Calculated properties

With r²SCAN, we obtain for the zinc tantalum oxide ZnTa2O6 (Pbcn) a modulus of rigidity of 71 GPa and an elastic modulus of 189 GPa.